{"formula": "ordered In0.5Al0.5N", "sg": "P3m1", "case": "C_N (next to 3 Al and 1 In), substitution level 1/18", "xc": "MACE-MPA-0+D3(BJ) (machine-learned potential)", "substitution energy [eV]": 3.09}
{"formula": "Mg2In", "sg": "P-62m", "xc": "r2SCAN+D3(BJ)", "density of states within about 0.4 eV of the Fermi energy [states/eV per atom]": 0.343}
{"formula": "ScIn3C3", "sg": "P-6m2", "xc": "PET-OMat-S (machine-learned potential)", "mean atomic volume [Å³/atom]": 18.3}
{"formula": "PbBrCl", "case": "two-dimensional crystal", "xc": "PBEsol", "CBM depth below vacuum [eV]": 4.48}
{"formula": "MgAl2", "case": "film with its surfaces parallel to the (0001) planes, roughly 7 Å in thickness, a {111} face of the cubic parent, outermost aluminum substituted with indium", "xc": "PBEsol", "remark": "doubtful", "vacuum work function [eV]": 3.77}
{"formula": "Ba3HfTi2O9", "sg": "Cmm2", "case": "V_O^0 (next to 1 Hf and 1 Ti), 30-atom supercell", "xc": "PBEsol", "remark": "doubtful: the moment doesn't fit the electron count, so bands are partly filled on this k-mesh", "computed largest gap near EF [eV]": 2.139, "computed E_gap (HOMO-LUMO) [eV]": 0.000}
{"formula": "(010)-oriented NbW3 surface", "sg": "Cmmm", "case": "9.0 Å slab", "xc": "PBE", "remark": "doubtful: it includes the strain energy of another functional's geometry", "surface energy γ [J/m^2]": 3.04}
{"formula": "Mg2LiNi3In2", "sg": "P-4m2", "xc": "PBE", "volumetric mass density [g/cm³]": 6.227, "mean nearest-neighbour (NN) spacing [Å]": 2.696, "cell parameter a [Å]": 4.427, "cell length c [Å]": 6.276, "average nearest-neighbor distance around Ni (CN = 8) [Å]": 2.705, "average nearest-neighbor distance around Li (CN = 8) [Å]": 2.739}
{"formula": "Mg2AsI", "sg": "P3m1", "case": "Li_Mg (3-fold site), biaxially strained by -0.75% in the ordered crystal's own (0001) plane, 1 out of 18", "xc": "r2SCAN", "substitution energy [eV]": 1.13}
{"formula": "AgCuAs2Te2", "sg": "Pmn21", "case": "P substituting for Te (next to 3 Ag and 1 As), 1 in 8", "xc": "PET-OMat-S (machine-learned potential)", "substitution energy [eV]": 0.50}
{"formula": "(100)-oriented BiSbSe3 surface", "sg": "Pnma", "case": "5.8 Å slab", "xc": "PBE", "CBM depth below vacuum [eV]": 4.48}
{"formula": "NaN3", "sg": "C2/m", "case": "(100) surface, 14.8 Å film", "xc": "LDA", "ionization potential [eV]": 5.77}